DFT results

Within PET-OMat-S (machine-learned potential), CaNb2S6 in C2/m (ε_[100] = -3%, uniaxial) is found to have a strain energy of 3.355 meV/atom and an applied uniaxial stress (σ > 0 for tension) of -1.280 GPa.
ScHf2VC4 in P2/m (-4.5% equibiaxial strain in (010), other strain components zero) was studied in r²SCAN (remark: doubtful), where its strain energy equals 97.50 meV/atom.
Hg2SO4 in P2/c (-1.2% biaxial strain in the (001) plane) was studied in rev-vdW-DF2, where its strain energy equals 0.995 meV/atom and its average in-plane stress (tensile positive) equals -0.648 GPa.
Within r²SCAN, K4Ta3NbO12 in Im-3m (+2% biaxial strain in the (111) plane, other dimensions held) is found to have a strain energy of 13.96 meV/atom and an average in-plane stress (tensile positive) of 8.821 GPa.
Si in Ia-3 (+3.6% uniaxial strain along [001]) was studied in modified Tersoff (force field), where its strain energy equals -4.924 meV/atom and its applied uniaxial stress (σ > 0 for tension) equals -2.351 GPa.
Within MACE-MPA-0 (machine-learned potential), YZnSn in P63/mmc ((0001) plane strained biaxially by +1%) is found to have a strain energy of 1.174 meV/atom and an average in-plane stress (tensile positive) of 0.794 GPa.
4H-Ge (uniaxial ε_[0001] = +3%, ε⊥ = 0) was studied in SOGGA, where its strain energy equals 8.187 meV/atom and its applied uniaxial stress (σ > 0 for tension) equals 4.108 GPa.
PbTaNbV2O11 in R3m ((0001) plane strained biaxially by -2%) was studied in PBEsol, where its strain energy equals 7.671 meV/atom and its average in-plane stress (tensile positive) equals -3.944 GPa.